First-principles data

GeSiSn$_{3}$ [#44]
functional: N12
remark: doubtful: it includes the strain energy of another functional's geometry
energy of mixing from Sn3Si2 and Sn3Ge2 in the Imm2 structure: 6.254 meV/atom